Computed values

[r2SCAN+rVV10] La3InTe6 (space group Cmc21) (remark: without LO-TO splitting): highest phonon wavenumber at q = 0 (without LO–TO splitting) = 180 cm-1
[r2SCANh] CaGe2O5 (space group P-1) (remark: without LO-TO splitting): highest phonon wavenumber at q = 0 (without LO–TO splitting) = 896 cm-1
[r2SCAN+rVV10] In2GeS (space group I-42d) (remark: without LO-TO splitting): highest phonon wavenumber at q = 0 (without LO–TO splitting) = 251 cm-1
[r²SCAN] BaCuScS3 (space group Cmcm) (remark: without LO-TO splitting): highest phonon wavenumber at q = 0 (without LO–TO splitting) = 316 cm-1